{"compound": "Ni5Ir4Ga4", "space_group": "I4/m", "method": "r²SCAN", "average atomic basin volume of nickel from Bader analysis [Å³]": 11.1, "average atomic basin volume of iridium from Bader analysis [Å³]": 16.5, "average atomic basin volume of gallium from Bader analysis [Å³]": 10.7}